DFT results

An O atom (bonded to 1 Ga and 3 Zn; 3.66 Å from the defect) at interstitial H (charge +1; as a hydroxyl; nearest metals Ga at 2.5 Å, Zn at 2.6 Å, Ga at 2.8 Å, Ga at 3.4 Å and Zn at 3.5 Å) in amorphous Ga-Zn oxide (Ga:Zn = 5:1) was studied in LAK on r2SCAN geometries (remark: such values missed their lab check; a learned potential made the glass; includes a lasting rearrangement of the glass), where its C_Q (e²qQ/h) of ¹⁷O equals 3.67 MHz.

initially bare wurtzite ZnO(10-10), after replacing 3.0 O per nm² by 2 Cl each (1.34 nm² cell) was studied in RPBE//r2SCAN+rVV10 (remark: a rebuilt layer, which a real surface needn't reach), where its vacuum potential energy step change from the unmodified surface, relative to the deep-slab potential equals 0.50 eV.

A Si atom (bonded to 1 H at 1.48 Å and 3 Si at 2.31 to 2.34 Å; bonded to the added H; 5.4 Å into the Si from the interface) at a Si vacancy with added 2 H (charge -1; spin moment 1 μB; 4.3 Å into the Si from the interface) in a stack of Si(001)–Si<sub>3</sub>N<sub>4</sub> interface was studied in r2SCAN ΔSCF on HSE06 geometries (remark: atoms' shifts narrowly missed their lab check; one small model of the interface; the mean of any spin-split line; the frozen core made Si's shifts 12% too large in test molecules), where its BE(Si 2p) − mean BE(Si 2p inside defect-free Si) equals -0.42 eV.

Within transition-state theory on rev-vdW-DF2//r2SCAN+rVV10, tetrakis(dimethylamido)hafnium adsorbed on a full inhibitor layer of tris(dimethylamino)(methyl)silane (bound by SiMe(NMe2)3 + H* → SiC5H15N2* + C2H7N; 1.4 per nm²) on amorphous SiO<sub>2</sub> with 4.1 OH/nm² (1.45 nm² cell, gas at 10 Pa) (remark: not checked against measurements; one patch of a glass that a learned potential made; the slab has a lower form; with estimated vibrations) is found to have a log10 of the equilibrium fractional coverage of the molecular (non-dissociated) precursor state at 250 °C, ignoring its reactions of -8.2.

Within RPBE on r2SCAN geometries, vacancy-assisted Hf migration in Cu (Fm-3m, No. 225) (on Cu's site, paired with a vacancy of Cu) (remark: not checked against measurements) is found to have a migration energy for three-dimensional diffusion of 0.57 eV, a highest saddle-point energy for solute jumps, relative to the most stable solute–vacancy pair of 0.40 eV and a solute–vacancy binding energy (positive = attractive) of 0.15 eV.

Within HISS, near-interface trivalent silicon (two N back bonds, one O back bond), Si<sub>2</sub>N<sub>2</sub>O on Si(001) (3.5 Å into the amorphous Si2N2O from interface 1, total charge 0, reaction: Si-H + HF → Si-F + H2) (remark: one path at one site in one model; the products have a lower arrangement; not checked against measurements) is found to have an activation energy for the reverse reaction, E<sub>a</sub>,r of 2.06 eV and a ΔE<sub>rxn</sub> of -0.42 eV.

Within DFT-HSE06, As on Ga's site in ZnInGaO4 (R3m) (ordered model, neutral) is found to have an on-site IFC of As (softest axis) of 12.1 eV/Å², an on-site IFC of As (intermediate axis) of 16.5 eV/Å² and an on-site spring constant k<sub>max</sub> of arsenic in the direction of greatest stiffness of 20.0 eV/Å².

Within ωB97M-V//ωB97X-D3(BJ), the gas-phase dissociation GeHMe2Cl⁺ → GeHMeCl + CH3⁺ (remark: not checked against measurements) is found to have an energy change on dissociation at 0 K of 3.30 eV.

Within rev-vdW-DF2//PBE0-D3(BJ), the gas-phase reaction CH3CH(CH3)NCCH2 → CH3CHCH2 + CH2CNH (remark: not checked against measurements) is found to have a ΔH<sub>r</sub>(T = 298 K) of 82.8 kJ/mol.

Within r2SCAN on r2SCAN+rVV10 geometries, a surface Mo atom (bonded to 10 Mo, and to Cl of the adsorbate; level with the adsorbate-free surface's top heavy atom; one of 5 alike) beside the adsorbed product of the step SiCl4 → SiCl3* + Cl* on pristine molybdenum (110) substrate (coverage 0.89 per nm²) (remark: the product may have lower forms) is found to have a net Bader charge of the molybdenum atom in the ground state of 0.12 e, a Bader atomic charge q(Mo) in the core-hole final state, hole charge counted of -0.30 e and a range of initial-state Mo 3d5/2 core-level shifts among like atoms (max − min) of 0.08 eV.

Within ωB97M-V/C-PCM//B3LYP-D4, the aqueous cleavage of the Si-O bond of Si(OSiH3)3-OH (a cluster model of SiO2) by acetic acid (3 further explicit waters, etchant at 1 mol/L, associative path) (remark: this method missed its lab check) is found to have a ΔG of the reactant complex vs. separated reactants (25 °C) of 20.2 kJ/mol, a Gibbs free energy of the first transition state (Si-O bond formation and H transfer) relative to the separated reactants at 25 °C of 66.1 kJ/mol, a Gibbs free energy of the intermediate (adduct) relative to the separated reactants at 25 °C of 59.5 kJ/mol, a ΔG‡(TS2) with respect to the separated reactants for Si–O bond scission at 25 °C of 64.4 kJ/mol and a G(product complex) − G(separated reactants) at 25 °C of 51.7 kJ/mol.

A Zn atom (neighbours O at 1.89, 1.94, 1.97 and 2.32 Å; nearest metal Zn at 3.21 Å; 1.89 Å from the defect) at an O vacancy (charge +2; the missing O was bonded to 1 In, 1 Ga and 2 Zn; nearest metals Zn at 1.9 Å, In at 2.4 Å, Zn at 2.8 Å, Ga at 2.8 Å and Ga at 3.6 Å) in amorphous In-Ga-Zn oxide (In:Ga:Zn = 2:1:1) was studied in DFT-r2SCAN (remark: such values missed their lab check; a learned potential made the glass; includes a lasting rearrangement of the glass), where its ⁶⁷Zn NMR quadrupolar coupling parameter C_Q equals 32.8 MHz and its electric field gradient asymmetry parameter equals 0.34.

Within DFT-r2SCAN, C at an interstitial site (C<sub>i</sub>) in 2H-AlN (charge +2, C3v symmetry, local vibrational mode: the only one, mainly a stretch of N-C) is found to have a harm. freq. of 2023 cm⁻¹, a harmonic LVM frequency (defect carbon as ¹³C instead of ¹²C) of 1979 cm⁻¹ and a ν̃_harm (¹⁴N → ¹⁵N at an N 1.19 Å from the defect C) of 1994 cm⁻¹.

the reaction SiBr2N(CH3)2* → SiBrN(CH3)2* + Br* on Si-terminated hexagonal MoSi2(10-11) was studied in harmonic transition-state theory on r2SCAN+rVV10//rev-vdW-DF2 (remark: the same calculation in rev-vdW-DF2 missed its lab check on barriers), where its log10 of the forward rate constant in s⁻¹ at 200 °C equals 11.0, its log10 of the forward rate constant in s⁻¹ at 300 °C equals 11.3 and its log10 of the forward rate constant in s⁻¹ at 400 °C equals 11.5.

the aqueous cleavage of the Si-P bond of SiH2(OH)-PH2 (a cluster model of phosphorus-doped silicon) by F⁻ (3 further explicit waters, etchant at 1 mol/L, associative path) was studied in PBE0-D3(BJ)/SMD//B3LYP-D4 (remark: this method missed its lab check; the change with temperature is unreliable), where its per-bond log10 TST rate (rate in s⁻¹) for 1 M etchant at T = 80 °C equals 4.7.

Within rev-vdW-DF2 on r2SCAN+rVV10 geometries, one Sn atom on free-standing monolayer 1T-SnS2 with one S vacancy in the upper face (remark: the same calculation in r2SCAN+rVV10 missed its lab check; a site away from the opening is lower) is found to have a binding energy at the most stable site, relative to the free atom (positive = bound) of 3.51 eV and an energy relative to an adatom on the pristine sheet at its deepest site of -0.78 eV.

The etch step (*O)(*Si)(*SiH)SiH + F2(g) → (*O)(*SiH)SiHF + *SiF (F2 breaking the Si-Si back bond; O inserted in one of its back bonds) on hydrogen-passivated Si(100)-2×1 surface with one hydrogen atom on each dimer atom (1.18 nm² cell) was studied in r2SCAN+rVV10, where its length of the new Si-F bond in the product (shorter of two) equals 1.60 Å and its length of the new Si-F bond in the product (longer of two) equals 1.62 Å.

Within ωB97X-D3(BJ), gaseous Al(N(CH3)2)(CH3)Cl is found to have a dipole moment of 2.26 D.

the gas-phase ion-pair formation e⁻ + Ir(allyl)(CO)3 → Ir(CO)3⁻ + allyl⁺ + e⁻ was studied in B2GP-PLYP-D3(BJ)//ωB97X-D3(BJ) (remark: not checked against measurements), where its reaction threshold energy from thermochemistry at 0 K equals 8.25 eV.

the gas-phase dissociation HfCpF3⁻ → HfCpF2 + F⁻ was studied in ωB97M-V//ωB97X-D3(BJ) (remark: not checked against measurements; the ion is at best metastable; a dipole-bound anion wouldn't show in this basis), where its energy change on dissociation at 0 K equals 3.28 eV.

Within RPBE//rev-vdW-DF2, AlHCl* → AlCl* + H* on the Al-terminated RuAl(100) surface is found to have a transition-state energy relative to the adsorbed reactant of 0.88 eV.

the aqueous cleavage of the Si-O bond of Si(OH)3-OSi(OH)3 (a cluster model of SiO2) by water (helped by H2SO4) (3 further explicit waters, etchant at 1 mol/L, its parts already together, associative path) was studied in PBE0-D3(BJ)/SMD//B3LYP-D4 (remark: this method missed its lab check), where its maximum Gibbs energy rise from the reactants or any minimum to a later transition state at 25 °C equals 76.3 kJ/mol and its decadic logarithm of the Eyring–Polanyi rate per bond in s⁻¹ at 25 °C with the pre-formed etchant complex at 1 mol dm⁻³ equals -0.6.

Within DFT (LDA), HfO<sub>2</sub> in the polar orthorhombic Pca2_1 structure with Sc replacing 6.25% of the cations and O vacancies on 1.56% (compensating) and 1.56% (uncompensated) of the O sites (stress-free, one quasi-random Hf30Sc2O62 cell, single domain, axis 1 the long one and 3 along the polarization as counted from fluorite) (remark: not checked against measurements) is found to have a piezoelectric coefficient e<sub>33</sub> of -1.44 C m⁻², a piezoelectric coefficient e<sub>31</sub> of -1.02 C m⁻², a piezoelectric coefficient e<sub>32</sub> of -1.22 C m⁻², a piezoelectric coefficient e<sub>15</sub> of -0.11 C m⁻² and a piezoelectric coefficient e<sub>24</sub> of 0.73 C m⁻².

Al replacing Si (Al<sub>Si</sub>) in TiSi<sub>2</sub> (Fddd, No. 70) (rich limits set by the pure elements or spontaneous vacancies, ignoring other compounds) was studied in DFT-r2SCAN (remark: not checked against measurements), where its dissolution energy of Al from bulk Al (Ti-rich) equals -0.44 eV and its dissolution energy of Al from bulk Al (Si-rich) equals 0.35 eV.

electron-impact cracking of SnH<sub>3</sub>(NiPr<sub>2</sub>) gas to SnH<sub>3</sub>⁺ + NiPr<sub>2</sub> + 2e⁻ was studied in B2GP-PLYP-D3(BJ)//ωB97X-D3(BJ) (remark: not checked against measurements), where its reaction threshold energy from thermochemistry at 0 K equals 10.13 eV.

Within r2SCAN+rVV10, wurtzite AlN with Be on 12.5% of the cation sites and Sn on 12.5% of the cation sites (stress-free, one quasi-random Al36Be6Sn6N48 cell) is found to have a mean atomic charge of Al from Bader analysis of 2.50 e, a mean atomic charge of Sn from Bader analysis of 2.04 e, a mean atomic charge of Be from Bader analysis of 1.73 e and a mean atomic charge of N from Bader analysis of -2.34 e.

Within PBEsol (partly with r2SCAN force constants) + T-matrix and Boltzmann transport, In replacing B (In<sub>B</sub>) in c-BN (neutral) (remark: the same calculation in r2SCAN missed its lab check; from a small supercell, whose images affect the defect strongly) is found to have a defect density threshold for 10% suppression of κ<sub>ph</sub> at room temperature of 2.6e+18 cm^-3 and a defect density threshold for 50% suppression of κ<sub>ph</sub> at room temperature of 4.8e+19 cm^-3.

the gas-phase reaction B(NMe2)2 → B(NMe2) + NMe2 was studied in a collision-limit estimate on ωB97M(2)//PBE0-D3(BJ) (remark: not checked against measurements), where its log10 of an upper bound on the high-pressure rate constant in s⁻¹ at 200 °C equals -16.7, its log10 of an upper bound on the high-pressure rate constant in s⁻¹ at 300 °C equals -10.5 and its log10 of an upper bound on the high-pressure rate constant in s⁻¹ at 400 °C equals -6.1.

The reaction Hf-N-H* + SiH2Cl2 → Hf-N-SiH2Cl* + HCl (next cycle's ligand exchange; following N-H* + HfCl4 → N-HfCl3* + HCl and then N-HfCl3* + NH3 → N-HfCl2(NH2)* + HCl and then N-HfCl2(NH2)* + NH3 → N-HfCl(NH2)2* + HCl and then N-HfCl(NH2)2* + NH3 → N-Hf(NH2)3* + HCl; the grafted Hf is bonded to one N and two NH2 of the surface) on β-Si3N4(0001) with 6.0 NH2 and 6.0 NH per nm² (1.50 nm² cell) was studied in HSE06-D3(BJ)//r2SCAN+rVV10 (remark: r2SCAN+rVV10 missed its lab check on barriers; a barrierless path may exist; other bonds change too; the saddle covers only part of the step), where its forward reaction barrier from the adsorbed state equals 0.78 eV, its ΔE<sub>TS</sub> with reactants at infinite separation as reference equals -1.13 eV, its ΔE‡_rev (adsorbed products) equals 0.17 eV and its max(E<sub>j</sub> − E<sub>i</sub>) over all states i and later states j of the reaction path, including the desorbed state equals 1.68 eV.

Within PBE0-D3(BJ)//ωB97X-D3(BJ), the gas-phase dissociative ionization e⁻ + SnH3(NCO) → SnH2(NCO) + H⁺ + 2 e⁻ (remark: not checked against measurements) is found to have a reaction threshold energy from thermochemistry at 0 K of 16.66 eV.

rutile TiO<sub>2</sub>–HfO<sub>2</sub> with (001) superlattice ordering (3 and 3 cation planes in turn, stress-free, space group Pm) was studied in DD-PBE0 on r2SCAN+rVV10 geometries (remark: not checked against measurements; functionals give different space groups), where its calculated energy band gap equals 3.8 eV.

Within DFT-r2SCAN, C substituting for Si close to the interface of SiO<sub>2</sub> with the polar 4H-SiC surfaces (5.8 Å into the 4H-SiC from interface 1, the Si face, (0001), of 4H-SiC against SiO2) (remark: one site in one model; one charge is only metastable; the same calculation in HSE06 missed its lab check) is found to have a +1/0 trap level above the valence band edge of 4H-SiC of -0.37 eV.